Calculated properties

crystal  system  functional  remark  result
the gas-phase reaction MgCp(SiH3) → MgCp + SiH3  -  a collision-limit estimate on ωB97M-V//PBE0-D3(BJ)  not checked against measurements  log₁₀ of the upper-bound high-pressure-limit rate coefficient in s⁻¹ at 200 °C -11.5; log₁₀ of the upper-bound high-pressure-limit rate coefficient in s⁻¹ at 300 °C -6.3; log₁₀ of the upper-bound high-pressure-limit rate coefficient in s⁻¹ at 400 °C -2.7
gas-phase reaction Zr(NMe2)2(OiPr)2 → Zr(NMe2)2(OiPr) + OiPr  -  a collision-limit estimate on CCSD(T)//PBE0-D3(BJ)  not checked against measurements  log₁₀ of the upper-bound high-pressure-limit rate coefficient in s⁻¹ at 200 °C -34.6; log₁₀ of the upper-bound high-pressure-limit rate coefficient in s⁻¹ at 300 °C -25.1; log₁₀ of the upper-bound high-pressure-limit rate coefficient in s⁻¹ at 400 °C -18.4
gas-phase reaction LiCl → Li + Cl  -  a collision-limit estimate on r²SCAN-D4//PBE0-D3(BJ)  not checked against measurements  log₁₀ of the upper-bound high-pressure-limit rate coefficient in s⁻¹ at 200 °C -35.9; log₁₀ of the upper-bound high-pressure-limit rate coefficient in s⁻¹ at 300 °C -27.0; log₁₀ of the upper-bound high-pressure-limit rate coefficient in s⁻¹ at 400 °C -20.8
gas-phase reaction [ZnMeF]2 → 2 ZnMeF  -  a collision-limit estimate on r²SCAN-D4//PBE0-D3(BJ)  not checked against measurements  log₁₀ of the upper-bound high-pressure-limit rate coefficient in s⁻¹ at 200 °C 3.5; log₁₀ of the upper-bound high-pressure-limit rate coefficient in s⁻¹ at 300 °C 5.7; log₁₀ of the upper-bound high-pressure-limit rate coefficient in s⁻¹ at 400 °C 7.3
gas-phase reaction Sn(iPr-fmd)2 → Sn(iPr-fmd) + iPr-fmd  iPr-fmd: N,N'-diisopropylformamidinato  a collision-limit estimate on ωB97M-V//PBE0-D3(BJ)  not checked against measurements  log₁₀ of the upper-bound high-pressure-limit rate coefficient in s⁻¹ at 200 °C -12.8; log₁₀ of the upper-bound high-pressure-limit rate coefficient in s⁻¹ at 300 °C -6.8; log₁₀ of the upper-bound high-pressure-limit rate coefficient in s⁻¹ at 400 °C -2.6
gas-phase reaction MgCl(SMe) → MgCl + SMe  -  a collision-limit estimate on r²SCAN-D4//PBE0-D3(BJ)  not checked against measurements  log₁₀ of the upper-bound high-pressure-limit rate coefficient in s⁻¹ at 200 °C -15.1; log₁₀ of the upper-bound high-pressure-limit rate coefficient in s⁻¹ at 300 °C -9.5; log₁₀ of the upper-bound high-pressure-limit rate coefficient in s⁻¹ at 400 °C -5.5
gas-phase reaction Hf(NMe2)(OiPr)3 → Hf(NMe2)(OiPr)2 + OiPr  -  a collision-limit estimate on r²SCAN-D4//PBE0-D3(BJ)  not checked against measurements  log₁₀ of the upper-bound high-pressure-limit rate coefficient in s⁻¹ at 200 °C -32.4; log₁₀ of the upper-bound high-pressure-limit rate coefficient in s⁻¹ at 300 °C -23.2; log₁₀ of the upper-bound high-pressure-limit rate coefficient in s⁻¹ at 400 °C -16.7
gas-phase reaction Sn(OtBu)2 → Sn(OtBu) + OtBu  -  a collision-limit estimate on PBE0-D3(BJ)  not checked against measurements  log₁₀ of the upper-bound high-pressure-limit rate coefficient in s⁻¹ at 200 °C -16.7; log₁₀ of the upper-bound high-pressure-limit rate coefficient in s⁻¹ at 300 °C -10.2; log₁₀ of the upper-bound high-pressure-limit rate coefficient in s⁻¹ at 400 °C -5.7
the gas-phase reaction GaMe(NH2)2 → Ga(NH2)2 + Me  -  a collision-limit estimate on ωB97M(2)//PBE0-D3(BJ)  not checked against measurements; a structure keeps a stray imaginary mode  log₁₀ of the upper-bound high-pressure-limit rate coefficient in s⁻¹ at 200 °C -19.5; log₁₀ of the upper-bound high-pressure-limit rate coefficient in s⁻¹ at 300 °C -13.0; log₁₀ of the upper-bound high-pressure-limit rate coefficient in s⁻¹ at 400 °C -8.5
gas-phase reaction Fe(vtms)(CO)4 → Fe(vtms)(CO)3 + CO  vtms: vinyltrimethylsilane  a collision-limit estimate on ωB97M-V//PBE0-D3(BJ)  not checked against measurements; a ground state's spin is unsure  log₁₀ of the upper-bound high-pressure-limit rate coefficient in s⁻¹ at 200 °C 5.3; log₁₀ of the upper-bound high-pressure-limit rate coefficient in s⁻¹ at 300 °C 7.5; log₁₀ of the upper-bound high-pressure-limit rate coefficient in s⁻¹ at 400 °C 9.0
gas-phase reaction [ZrPh4]2 → 2 ZrPh4  -  a collision-limit estimate on ωB97M-V//PBE0-D3(BJ)  not checked against measurements; at the collision or kT/h limit  log₁₀ of the upper-bound high-pressure-limit rate coefficient in s⁻¹ at 300 °C 13.1
the gas-phase reaction HfPh4 → HfPh3 + Ph  -  a collision-limit estimate on PBE0-D3(BJ)  not checked against measurements  log₁₀ of the upper-bound high-pressure-limit rate coefficient in s⁻¹ at 200 °C -21.4; log₁₀ of the upper-bound high-pressure-limit rate coefficient in s⁻¹ at 300 °C -14.1; log₁₀ of the upper-bound high-pressure-limit rate coefficient in s⁻¹ at 400 °C -9.0
gas-phase reaction Ga(iPr-fmd) → Ga + iPr-fmd  iPr-fmd: N,N'-diisopropylformamidinato  a collision-limit estimate on ωB97M-V//PBE0-D3(BJ)  not checked against measurements  log₁₀ of the upper-bound high-pressure-limit rate coefficient in s⁻¹ at 200 °C -21.5; log₁₀ of the upper-bound high-pressure-limit rate coefficient in s⁻¹ at 300 °C -14.8; log₁₀ of the upper-bound high-pressure-limit rate coefficient in s⁻¹ at 400 °C -10.0
gas-phase reaction InCl2(OAc) → InCl2 + OAc  -  a collision-limit estimate on r²SCAN-D4//PBE0-D3(BJ)  not checked against measurements  log₁₀ of the upper-bound high-pressure-limit rate coefficient in s⁻¹ at 200 °C -19.8; log₁₀ of the upper-bound high-pressure-limit rate coefficient in s⁻¹ at 300 °C -12.9; log₁₀ of the upper-bound high-pressure-limit rate coefficient in s⁻¹ at 400 °C -8.1
gas-phase reaction WF2Cl4 → WFCl4 + F  -  a collision-limit estimate on CCSD(T)//PBE0-D3(BJ)  not checked against measurements  log₁₀ of the upper-bound high-pressure-limit rate coefficient in s⁻¹ at 200 °C -23.3; log₁₀ of the upper-bound high-pressure-limit rate coefficient in s⁻¹ at 300 °C -16.0; log₁₀ of the upper-bound high-pressure-limit rate coefficient in s⁻¹ at 400 °C -11.0
gas-phase reaction SiH3(hmds) → SiH3 + hmds  hmds: bis(trimethylsilyl)amido  a collision-limit estimate on ωB97M(2)//PBE0-D3(BJ)  not checked against measurements  log₁₀ of the upper-bound high-pressure-limit rate coefficient in s⁻¹ at 200 °C -30.5; log₁₀ of the upper-bound high-pressure-limit rate coefficient in s⁻¹ at 300 °C -21.8; log₁₀ of the upper-bound high-pressure-limit rate coefficient in s⁻¹ at 400 °C -15.7